Simulation summary

GaAlO3 (R3) by PET-OMAD-S (machine-learned potential) → ΔE vs. R3c order 5.043 meV per atom
ScAlO₃ (No. 148), R3 configuration, 64% heteroatomic pairs by GGA-PBE → ΔE vs. R3c order 12.11 meV per atom
LiBiO3 (R32) by GGA-PBEsol → ΔE vs. R3c order 19.25 meV per atom
ScGaO₃ (No. 155), R32 configuration, 75% heteroatomic pairs by GGA-PBE (remark: doubtful: it includes the strain energy of another functional's geometry) → ΔE vs. R3c order 4.865 meV per atom